Calculated properties

compound, space group, case, theory, conduction-band deformation potential [eV]
AgZnInTe₃, "Cm, #8", -, "strained cells' levels (r2SCAN, without spin-orbit coupling)", 5.5
wolframite-type MgWO4, P2/c, -, "strained cells' levels (r2SCAN, without spin-orbit coupling)", 0.8
Cu₂CdO₄, "I4₁/a, #88", -, "strained cells' levels (r2SCAN, without spin-orbit coupling)", 1.5
CuGa3As2Te2, P-4m2, -, "strained cells' levels (r2SCAN, without spin-orbit coupling)", 7.3
RbBiS₂, "R3̄m, #166", -, "strained cells' levels (r2SCAN, without spin-orbit coupling)", 4.5
Zn₄TeSe₃, "R3m, #160", -, "strained cells' levels (r2SCAN, without spin-orbit coupling)", 5.9
alpha-zinc diphosphide, -, -, "strained cells' levels (r2SCAN, without spin-orbit coupling)", 0.7
LiBC₄N₄ (lithium tetracyanoborate), "P4̄3m, #215", -, "strained cells' levels (r2SCAN, without spin-orbit coupling)", 1.3
Ca2P2Se6, P21/c, -, "strained cells' levels (r2SCAN, without spin-orbit coupling)", 0.8
Cs₂SiSe₃, "C2/m, #12", -, "strained cells' levels (r2SCAN, without spin-orbit coupling)", 0.7
Mg₄ZnSe₅, "I4̄, #82", "temperature: 600, bands: hse06, carriers: electrons, doping: 19", "strained cells' levels (r2SCAN, without spin-orbit coupling)", 3.8
cubic Na3SbSe4, I-43m, -, "strained cells' levels (r2SCAN, without spin-orbit coupling)", 0.8
GeTe, Pnma, -, "strained cells' levels (r2SCAN, without spin-orbit coupling)", 3.1
PbSb₂Te₄, "R3̄m, #166", -, "strained cells' levels (r2SCAN, without spin-orbit coupling)", 3.6
Sb₂TeS₂, "R3̄m, #166", -, "strained cells' levels (r2SCAN, without spin-orbit coupling)", 3.4
Nb₂S₉, "P1̄, #2", -, "strained cells' levels (r2SCAN, without spin-orbit coupling)", 1.1
Ga₄GeSb₂Te, "I4̄, #82", "temperature: 900, bands: hse06, carriers: electrons, doping: 19", "strained cells' levels (r2SCAN, without spin-orbit coupling)", 6.7
SrSnI₄, "C2/m, #12", -, "strained cells' levels (r2SCAN, without spin-orbit coupling)", 2.1
Na2AuSb, Cmcm, -, "strained cells' levels (r2SCAN, without spin-orbit coupling)", 2.0
WTeS, "P3̄m1, #164", -, "strained cells' levels (r2SCAN, without spin-orbit coupling)", 2.0
MgHgSe2, Pmn21, "temperature: 600, bands: hse06, carriers: electrons, doping: 19", "strained cells' levels (r2SCAN, without spin-orbit coupling)", 3.5
SbAs3Se6, P21/m, -, "strained cells' levels (r2SCAN, without spin-orbit coupling)", 3.0
chalcopyrite CuGaS2, I-42d, "temperature: 600, bands: hse06, carriers: electrons, doping: 19", "strained cells' levels (r2SCAN, without spin-orbit coupling)", 7.3
CsIn₅S₈, "C2/m, #12", -, "strained cells' levels (r2SCAN, without spin-orbit coupling)", 3.4